Calculated properties

r²SCAN predicts that LaCuAs2 (R-3m, no. 166) (at the lattice parameters of LaIrAs2) has a density of states N(E) averaged over approximately E_F ± 0.2 eV of 0.959 states/eV per atom, a ⟨v_F⟩ of 4.470 10⁵ m/s, a Drude plasma energy ħω_p averaged over directions of 5.397 eV, an unscreened plasma energy in the basal plane of 5.665 eV, an ω_p ∥ c of 4.816 eV and a direction-averaged ρλ of 8.644 10⁻¹⁶ Ω m².

CAM-B3LYP gives HfSnSSe3 (P3m1) (at 4 GPa) a calculated electronic band gap of 3.37 eV.

OFR2 predicts that Ti2NbSn (Ama2) has a density of states N(E) averaged over approximately E_F ± 0.2 eV of 1.546 states/eV per atom.

MACE-MPA-0 (machine-learned potential) predicts that HfTiAsP (P-6m2) has a G_VRH of 86.08 GPa, an E_Hill of 211.8 GPa, a second-order elastic constant C11 of 214.8 GPa, a second-order elastic constant C12 of 65.54 GPa, a second-order elastic constant C13 of 98.97 GPa and a second-order elastic constant C33 of 228.2 GPa.

HSE predicts that Ba2HgO2Cl2 (C2/m, no. 12) has a calculated electronic band gap of 5.08 eV.

GW (G0W0@r²SCAN) predicts that NaLiHfF6 (P312, no. 149) has a calculated smallest valence-to-conduction band gap at the same k-point of 11.85 eV.

r²SCAN+SOC predicts that CaCdLaAg (P4mm, no. 99) has a formation enthalpy of -0.33 eV atom⁻¹.

DD-r²SCANH gives Mg2In2O5 (R3m, no. 160) ([0001] axis strained uniaxially by +1.5%) a calculated electronic band gap of 4.13 eV.

GGA-PBEsol predicts that ZrHfCN (I-4m2, no. 119) has a frequency of the lowest Γ-point optical mode (negative values denote imaginary frequencies) of 153.9 cm⁻¹, a phonon contribution to the basal-plane electrical resistivity at 300 K of 10.43 uOhm cm, a c-axis resistivity due to electron-phonon scattering at 300 K of 16.39 uOhm cm, an electron-phonon coupling constant λ of 0.394 and a 300 K electron mean free path of 10.39 nm.

r²SCAN+D3(BJ)-ATM predicts that Li4OBr2 (I4/mmm) has a formation enthalpy of -1.94 eV atom⁻¹.

r²SCAN predicts that Nb2Ta3 (C2/m, no. 12) has an a-axis lattice constant of 13.64 angstrom, a lattice parameter b of 4.662 angstrom, a lattice parameter c of 2.868 angstrom, a calculated density of 13.41 g/cc, a mean distance to the closest neighbouring atom of 2.839 angstrom and an angle between the a and c axes of the conventional cell of 98.31 deg.

PET-MAD-S 1.6 (machine-learned potential) predicts that Ta2PtPd (Cmmm) has a G_VRH of 96.22 GPa, an E_Hill of 252.0 GPa, an isotropic Poisson ratio (VRH) of 0.309, an isotropic aggregate V_P of 4.518 km s⁻¹, a speed of sound (shear waves, polycrystal) of 2.374 km s⁻¹ and a θ_D from the mean sound velocity of 312.8 K.